{"compound": "Sr2MnOsO6", "space_group": "I4/m", "method": "r2SCAN+rVV10", "theoretical energy band gap [eV]": 0.00}
{"compound": "IrSn2TlS6", "space_group": "C2/m, no. 12", "method": "HSE06", "theoretical energy band gap [eV]": 1.87}
{"compound": "inverse spinel In2MgS4", "space_group": "Imma, no. 74", "method": "HSE06", "theoretical energy band gap [eV]": 2.04}
{"compound": "Ba2Cl4O4", "space_group": "Pmn21, no. 31", "method": "HSE06", "theoretical energy band gap [eV]": 6.91}
{"compound": "KBF4", "space_group": "I-42m, no. 121", "method": "PBE", "theoretical energy band gap [eV]": 7.59}
{"compound": "La2Ba4SiTe5", "space_group": "P-3m1, no. 164", "method": "HSE06", "theoretical energy band gap [eV]": 0.65}
{"compound": "Be4OI6", "space_group": "R3, no. 146", "method": "G0W0 with spin-orbit coupling", "theoretical energy band gap [eV]": 5.45}
{"compound": "FeAgRb2F6", "space_group": "Fm-3m, no. 225", "method": "HSE06", "theoretical energy band gap [eV]": 3.77}
{"compound": "tetragonal ZrOS", "space_group": "P4/nmm, no. 129", "method": "GW (G₀W₀@r2SCAN)", "theoretical energy band gap [eV]": 1.85}
{"compound": "CdCaBaSb2", "space_group": "Cmc21, no. 36", "system": "start: r²SCAN", "method": "GW (G₀W₀@r2SCAN)", "theoretical energy band gap [eV]": 1.08}
{"compound": "Sr2SiSe4", "space_group": "Pnma, no. 62", "method": "HSEsol", "theoretical energy band gap [eV]": 3.37}
{"compound": "Cd3Ni4Mg13Sm4", "space_group": "Amm2, no. 38", "system": "spin-paired calculation", "method": "r2SCAN", "remark": "4f levels left out", "theoretical energy band gap [eV]": 0.00}